Calculated properties

formula  symmetry  functional  twist of the spin spiral [° per nm]  period of the spin spiral [Å]  angle from collinear of the spiral's nearest spins that turn [°]
Na2CuO2  Immm  r²SCAN  332  11  83